Simulation summary

InAlSTe in Pm, +0.5% biaxial strain in the (001) plane; HSE06 hybrid DFT; computed minimum vertical band gap 1.948 eV
Cu2In2SO3 in Cm; optB86b-vdW; computed minimum vertical band gap 0.466 eV
tetragonal calcium dichloride; HSE06@PBE; computed minimum vertical band gap 6.987 eV [experiment: CaCl2 (Pnnm): band gap 10.5 eV (single crystal, XPS and quantum yield)]
ordered Mg0.2Cd0.4Hg0.4Se in R3m; AM05 (remark: doubtful: the gap is so narrow that the bands may be crossed or inverted); computed minimum vertical band gap 0.018 eV